Calculated properties

Formula  Symmetry  Theory  Isochoric specific heat capacity (298 K) [J g⁻¹ K⁻¹]
SnMgAsP  I2<sub>1</sub>2<sub>1</sub>2<sub>1</sub>  r2SCAN+rVV10  0.364
AlCuSeS  Cc  r²SCAN  0.442
AlNbO4  P2/c  r²SCAN  0.568
La<sub>2</sub>BaSe<sub>4</sub>  I-42d  r2SCAN+rVV10  0.232
K3SbS3  P213  r2SCAN+rVV10  0.493
BiHSe<sub>2</sub>O<sub>6</sub>  Cc  r2SCAN+rVV10  0.383
MgBiIO<sub>6</sub>  P312  r²SCAN  0.368
Cd<sub>3</sub>HgSe<sub>4</sub>  P-43m  r2SCAN+rVV10  0.226
AsLi2NaO4  Pmn2_1, no. 31  r²SCAN  0.826
defect chalcopyrite cadmium gallium telluride  -  r2SCAN+rVV10  0.221
burnt lime  P6<sub>3</sub>/mmc  r²SCAN  0.738
KAgO  I4/mmm  r²SCAN  0.410
Bi<sub>2</sub>Sr<sub>2</sub>Ba  P-3m1  r2SCAN+rVV10  0.168
ordered inverse spinel magnesium orthostannate  P4<sub>1</sub>22  r²SCAN  0.557
Ba2Ca2SbAsO  I4mm  r2SCAN+rVV10  0.291
RuZrI<sub>6</sub>  P31m  r2SCAN+rVV10  0.203